Computed values

r²SCAN+rVV10 run on bare RuAl(110), surface Ru atom (bonded to 6 Al and 4 Ru, and to Si of the adsorbate; level with the adsorbate-free surface's top heavy atom) beside intact adsorbed Si(OEt)4, coverage 1.00 per nm² (remark: at best metastable, as a reacted form is lower) finished: d_min(Ru–Al) = 2.58 angstrom, max. Ru-Al bond distance = 2.63 angstrom, shortest Ru–Ru bond length = 2.81 angstrom, maximum Ru–Ru bond length = 3.10 angstrom, d(Ru–Si_ads) = 2.40 angstrom